Simulation summary

SevenNet-0 (machine-learned potential) run on Sr2LaMg3Pd6Hg3 [F222] finished: shear modulus (Hill average) = 17.36 GPa, Young's modulus (Hill average) = 47.93 GPa, highest zone-centre vibration of the computed cell = 223.5 cm⁻¹, energy of mixing from SrMgPd2Hg and LaMgPd2Hg in the I-4m2 structure = -1.162 meV/atom, Poisson's ratio (Hill average) = 0.381, longitudinal speed of sound in a polycrystal = 3.353 km/s
DFT (LDA) run on In3Ga4P4As3 [R3m], neutral antisite In on the As sublattice (next to 1 Ga and 3 In), 42-atom simulation cell (remark: doubtful) finished: net spin moment of the cell = 0.435 μB, largest spin moment on one atom = 0.097 μB
DFT (r2SCAN) run on TaV2Fe3 [P4/mmm] finished: density of states within about 0.4 eV of the Fermi level = 0.888 states/eV per atom
SevenNet-0 (machine-learned potential) run on Ni2AuSn4 [R-3m], (11-20) surface, 10.5 Å film finished: surface energy = 0.58 J/m2
DFT (r2SCAN) run on CoRh3As4S4 [R3] finished: mean electron mass = 0.55 m_e
DFT (r2SCAN) run on Au3Cu [Pm-3m], Hg substitutional on Au, 16.7% Hg doping finished: density of states within about 0.4 eV of the Fermi level = 0.280 states/eV per atom
hybrid DFT (HSE06) run on Mg3Se2Te [Cc], As substitutional on Te, 1 out of 8 finished: lattice constant a = 7.479 Å, lattice constant b = 13.00 Å, lattice constant c = 7.409 Å, mean distance from the doped site to its 4 nearest neighbours = 2.659 Å, change in volume per atom = -0.757 %
DFT (LDA) run on Li2CdTl [F-43m], (110) surface plane, 9.5 Å slab finished: work function = 4.11 eV
DFT (r2SCAN) run on CaScNi2Al4 [Amm2], (010) surface plane, 6.0 Å slab finished: work function = 3.84 eV
DFT-PBEsol run on TaNi6Ga [P-6m2], neutral Ni-site vacancy (site 1 of 2), 24 atoms per supercell, pure elements as reference finished: defect formation energy = 1.77 eV
DFT-PBEsol run on Hf4O [R-3], neutral O-site vacancy (site 2 of 2), 30-atom supercell, O-rich conditions finished: defect formation energy = 5.75 eV
DFT-PBEsol run on CaTi2WO8 [C2/m], (100) surface plane, 7.0 Å slab finished: electron affinity = 4.53 eV
HISS run on Li3MgW2Pd18 [I4mm] finished: density of states within about 0.4 eV of the Fermi level = 0.418 states/eV per atom, energy of mixing from Mg2WPd9 and Li2WPd9 in the P4/mmm structure = 2.699 meV/atom
N12 run on AgCuF6 [P312] finished: largest spin moment on one atom = 0.608 μB
MS0 run on Mg3ZnO4 [Cm], Au substitutional on Mg (site 1 of 3), 1 out of 12 finished: net spin moment of the cell = 0.999 μB, largest spin moment on one atom = 0.375 μB
DFT-PBEsol run on RuNi2Cu2Al5 [P4/mmm] finished: energy of formation = -0.51 eV/atom
rev-vdW-DF2 run on HgTlF6 [P-1], two-dimensional crystal, 1L (remark: doubtful: the average over energy may be far from the value at the Fermi level itself, and can even change the other way) finished: density of states within about 0.2 eV of the Fermi level = 0.569 states/eV per atom
PET-OMAD-S (machine-learned potential) run on Pt5Cu6 [P1], neutral B interstitial, 33-atom cell, Pt-rich finished: defect formation energy = 0.11 eV
WC run on MgZrSb, (001)-oriented slab, ≈7-Å-thick layer with the outermost Mg substituted by Lu, indices in the ordered crystal's lattice basis finished: work function = 2.96 eV
hybrid DFT (HSE06) run on Ga2Al2NP3 [Cm], (010) surface, 7.3 Å film finished: electron affinity = 3.70 eV
DFT (r2SCAN) run on CaMg11Pd [C2/m] finished: energy of formation = -0.14 eV/atom
hybrid DFT (HSE06) run on Pd5Ag4 [I4/mmm] finished: density of states within about 0.4 eV of the Fermi level = 0.390 states/eV per atom
DFT (r2SCAN) run on Ta2SnO6 [C2/m], (110) surface plane, 14.1 Å slab (remark: doubtful: the cells may differ in a second way, such as a distortion that only some of them made, so their differences needn't come from the stated change) finished: theoretical smallest direct gap = 2.843 eV
DFT (LDA) run on beta-PbO [Pbcm], Pd substituting for Pb, 1 in 16 (remark: doubtful: it includes the strain energy of another functional's geometry) finished: substitution energy = 2.64 eV